First-principles data

At the DFT-HSE06 level, BeZn3S2Se2 [Pm, No. 6] (remark: without LO-TO splitting) shows a highest zone-center phonon of 491 cm-1.
According to DFT-HSE06, TiPt2Al [Fm-3m] (remark: without LO-TO splitting) has a highest zone-center phonon of 276 cm-1.
At the DFT-PBEsol level, Mg3ZnO4 [C2/m, No. 12] (remark: without LO-TO splitting) shows a highest zone-center phonon of 546 cm-1.
At the PET-OMat-S (machine-learned potential) level, IrRuCu2Al4 [P3m1, No. 156] (remark: without LO-TO splitting) shows a highest zone-center phonon of 370 cm-1.